{"formula": "orthorhombic Ag3CsHgTe3", "sg": "Cmme, #67", "xc": "r2SCAN+rVV10", "density [g/cm^3]": 7.21, "formation energy ΔEcp relative to the most competing phases [meV per atom]": 46, "atomization energy per atom [eV per atom]": 2.67}
{"formula": "monoclinic P4S6", "sg": "P21/m, #11", "xc": "r2SCAN+rVV10", "atomic volume [Å³ per atom]": 23.6}
{"formula": "cubic Li4O4Si", "sg": "P-43m, #215", "xc": "r2SCAN", "E_f [eV per atom]": -2.37, "lab value": "Li4O4Si (P21/m): formation enthalpy = -556.9 kcal/mol (298 K)"}
{"formula": "orthorhombic CoO2", "sg": "Pnnm, #58", "xc": "r2SCAN+rVV10", "maximum local magnetic moment [Bohr magnetons]": 0.55, "μ_0M_s [T]": 0.46, "Fermi-level spin polarization magnitude [%]": 100, "energy of the lowest non-ferromagnetic order relative to the ferromagnetic state [meV per magnetic atom]": 41}
{"formula": "cubic HgMoO4Zn", "sg": "F-43m, #216", "xc": "r2SCAN", "density [g/cm^3]": 4.60, "formation energy ΔEcp relative to the most competing phases [meV per atom]": 51, "atomization energy per atom [eV per atom]": 4.35}
{"formula": "monoclinic Au2Bi2Li3Na", "sg": "Pm, #6", "xc": "r2SCAN", "E_f [eV per atom]": -0.45}
{"formula": "NaCo5O8", "sg": "F-43m", "xc": "PBE", "E_f [eV per atom]": -1.08}
{"formula": "rhombohedral Ac2MnNiO6", "sg": "R-3, #148", "xc": "r2SCAN+U", "E_f [eV per atom]": -2.84}
{"formula": "monoclinic BeO5V4", "sg": "Cm, #8", "xc": "r2SCAN", "maximum local magnetic moment [Bohr magnetons]": 2.04, "μ_0M_s [T]": 0.00, "energy of the lowest non-ferromagnetic order relative to the ferromagnetic state [meV per magnetic atom]": -379}
{"formula": "orthorhombic Bi2O3", "sg": "Iba2, #45", "case": "compare: structure", "xc": "RPBE against the same structure", "ΔE (RPBE) relative to the lower-lying structure in the trial report [meV per atom]": -3}
{"formula": "cubic BaF6GaLi", "sg": "F-43m, #216", "xc": "PBE", "net magnetic moment μ [Bohr magnetons per atom]": 0.00}
{"formula": "trigonal Co4Li3O8", "sg": "P-3m1, #164", "xc": "r2SCAN", "atomic volume [Å³ per atom]": 8.3}
{"formula": "BiNi5Te3", "sg": "Fm-3m", "xc": "PBEsol", "net magnetic moment μ [Bohr magnetons per atom]": 0.00}
{"formula": "orthorhombic Co2FeS6", "sg": "Pnnm, #58", "xc": "PBE", "calculated energy band gap [eV]": 0.00}
{"formula": "cubic PaRbS3", "sg": "Pm-3m, #221", "xc": "r2SCAN", "density [g/cm^3]": 4.72, "formation energy ΔEcp relative to the most competing phases [meV per atom]": -65, "atomization energy per atom [eV per atom]": 4.99}
{"formula": "orthorhombic RbOH·H2O", "sg": "Cmc21, #36", "xc": "r2SCAN", "density [g/cm^3]": 2.91, "atomization energy per atom [eV per atom]": 3.53}
{"formula": "LiIrPtGa4", "sg": "P4/mmm", "xc": "r2SCAN", "shear modulus of elasticity [GPa]": 36.2, "tensile modulus [GPa]": 99.9}
{"formula": "triclinic Br3Cr7Se9", "sg": "P1, #1", "xc": "r2SCAN", "maximum local magnetic moment [Bohr magnetons]": 3.08, "μ_0M_s [T]": 0.58, "energy of the lowest non-ferromagnetic order relative to the ferromagnetic state [meV per magnetic atom]": 10.5}
{"formula": "tetragonal O2RbV", "sg": "I-42d, #122", "xc": "r2SCAN+U+rVV10", "net magnetic moment μ [Bohr magnetons per atom]": 0.50}
{"formula": "Na4MgCo2O7", "sg": "C2", "xc": "r2SCAN+U", "atomic volume [Å³ per atom]": 13.7}
{"formula": "cubic Ba2InNbO6", "sg": "Fm-3m, #225", "xc": "r2SCAN", "density [g/cm^3]": 6.70, "formation energy ΔEcp relative to the most competing phases [meV per atom]": -75, "atomization energy per atom [eV per atom]": 5.90}
{"formula": "ThMnCoSi2", "sg": "I4/mmm", "xc": "r2SCAN", "net magnetic moment μ [Bohr magnetons per atom]": 0.00}
{"formula": "tetragonal Ag2Hg2RaS4", "sg": "P4/nbm, #125", "xc": "r2SCAN+rVV10", "E_f [eV per atom]": -0.66}
{"formula": "trigonal RbTe2Y", "sg": "P-3m1, #164", "xc": "r2SCAN+rVV10", "net magnetic moment μ [Bohr magnetons per atom]": 0.00}
{"formula": "Ti5Co8Be3", "sg": "Pm-3m", "xc": "r2SCAN", "net magnetic moment μ [Bohr magnetons per atom]": 0.13}
{"formula": "tetragonal CrNbO4", "sg": "I41md, #109", "xc": "r2SCAN", "E_f [eV per atom]": -2.71}
{"formula": "monoclinic AlCrF6Na", "sg": "Pc, #7", "xc": "PBEsol", "density [g/cm^3]": 3.37}
{"formula": "orthorhombic CsSe", "sg": "Immm, #71", "xc": "r2SCAN", "net magnetic moment μ [Bohr magnetons per atom]": 0.00}
{"formula": "C2SbH6Cl", "sg": "P21/m", "xc": "r2SCAN+rVV10", "E_f [eV per atom]": -0.24}
{"formula": "hexagonal CCeScSe", "sg": "P63mc, #186", "xc": "PBE", "atomic volume [Å³ per atom]": 19.2}
{"formula": "orthorhombic SV", "sg": "Pnma, #62", "case": "nonmagnetic calculation", "xc": "r2SCAN+D4", "density [g/cm^3]": 5.16, "electronic density of states at the Fermi level N(EF) [per eV per atom]": 0.888, "lab value": "SV (phase not stated): density = 4.89 g/cm³"}
{"formula": "orthorhombic BeCO3", "sg": "C2221, #20", "xc": "r2SCAN0", "atomic volume [Å³ per atom]": 9.4}